- rock-salt scandium mononitride(110) slab, 11.2 Å thick: SevenNet-l3i5 (machine-learned potential) surface energy 2.6 J/m2
- Cu₂InO₄Sc(010) slab (No. 12), 8.1 Å thick: PBEsol+U (remark: doubtful: it includes the strain energy of another functional's geometry) surface energy 1.2 J/m2
- GeO₄Si(001) slab (No. 14), 7.0 Å thick: SevenNet-l3i5 (machine-learned potential) surface energy 1.4 J/m2
- sinoite (disilicon dinitride oxide), (110) surface, 14.1 Å thick: MACE-MPA-0 (machine-learned potential) surface energy 1.8 J/m2
- WC-type niobium mononitride(11-20) slab, 8.8 Å thick: r2SCAN surface energy 3.2 J/m2
- HfTiO4 (P21/m), (010) surface, 5.8 Å film: MACE-MPA-0 (machine-learned potential) (remark: doubtful) surface energy 0.4 J/m2
- clausthalite (lead(II) selenide), (001) surface, 9.2 Å thick: PET-OMat-S (machine-learned potential) surface energy 0.2 J/m2
- HgMgS₄Zn₂(11-20) slab (No. 156), 3.9 Å thick: PBEsol surface energy 0.3 J/m2
- hexagonal WO3 (P6/mmm), (11-20) surface, 12.3 Å film: PBE (remark: doubtful: it includes the strain energy of another functional's geometry) surface energy 1.2 J/m2
- Mg₃O₄Zn(010) slab (No. 12), 6.0 Å thick: PBE (remark: doubtful: it includes the strain energy of another functional's geometry) surface energy 2.0 J/m2
- In (indium) (No. 194), (0001) surface, 13.6 Å thick: PBEsol surface energy 0.5 J/m2; vs expt.: In (I4/mmm): mean surface energy 0.63 J/m² (generally measured just below melting point)
- AlGa₂P₃(100) slab (No. 119), 5.8 Å thick: PBEsol+D3(BJ) (remark: doubtful: it includes the strain energy of another functional's geometry) surface energy 1.3 J/m2
- AgCl₃Li₂(010) slab (No. 71), 5.2 Å thick: PET-OMat-S (machine-learned potential) surface energy 0.1 J/m2
- BrCo₂P(11-20) slab (No. 187), 6.5 Å thick: PET-OMat-S (machine-learned potential) surface energy 0.6 J/m2
- B2 CoHf(110) slab (No. 221), 4.5 Å thick: PET-OMat-S (machine-learned potential) surface energy 1.5 J/m2
- rutile magnesium fluoride(001) slab (No. 136), 6.2 Å thick: SevenNet-0 (machine-learned potential) surface energy 0.9 J/m2
- EuZn2PAs (P3m1), (11-20) surface, 4.1 Å film: PBEsol surface energy 0.8 J/m2
- In₅P₃Sb₂(11-20) slab (No. 160), 6.5 Å thick: PBE (remark: doubtful: it includes the strain energy of another functional's geometry) surface energy 0.4 J/m2
- AsCd₂Cl(11-20) slab (No. 156), 4.4 Å thick: MACE-MPA-0 (machine-learned potential) surface energy 0.1 J/m2
- Mo3B2 (P4/mbm), (100) surface, 9.0 Å film: MACE-MPA-0 (machine-learned potential) surface energy 3.1 J/m2
- NbO₄V(100) slab (No. 113), 4.7 Å thick: PBE surface energy 0.8 J/m2
- zinc-blende aluminum arsenide(110) slab (No. 216), 10.1 Å thick: LAK (remark: doubtful: it includes the strain energy of another functional's geometry) surface energy 0.9 J/m2
- low cristobalite (silicon dioxide), (100) surface, 5.0 Å thick: rigid-ion Morse (force field) surface energy 1.8 J/m2; vs expt.: SiO2 (amorphous): mean surface energy 0.26 J/m² (296 K, total surface energy (enthalpy), heat of solution)
- PdAu (R-3m), (11-20) surface, 8.4 Å film: rSCAN (remark: doubtful: it includes the strain energy of another functional's geometry) surface energy 1.4 J/m2
- vacancy-ordered double perovskite cesium tin(IV) bromide(111) slab, 12.5 Å thick: PBE+D3 (remark: doubtful: it includes the strain energy of another functional's geometry) surface energy 0.2 J/m2
- CoCu₃(11-20) slab (No. 166), 6.2 Å thick: MEAM (force field) surface energy 1.6 J/m2
- HfPtSi₂(010) slab (No. 31), 5.7 Å thick: r2SCAN (remark: doubtful: it includes the strain energy of another functional's geometry) surface energy 1.5 J/m2
- CoGe₂Ni(010) slab (No. 26), 11.9 Å thick: PET-MAD-S 1.6 (machine-learned potential) surface energy 2.1 J/m2
- CoPd (P-3m1), (10-10) surface, 4.5 Å film: MEAM (force field) surface energy 1.7 J/m2
- NaMnP (P4/nmm), (100) surface, 3.8 Å film: SevenNet-l3i5 (machine-learned potential) surface energy 0.9 J/m2
- Cd2ZnS3 (C2), (100) surface, 12.0 Å film: PET-OMat-S+D3(BJ) (machine-learned potential) surface energy 0.6 J/m2
- NiAs-type NiBi (P63/mmc), (11-20) surface, 4.1 Å film: PBEsol surface energy 0.7 J/m2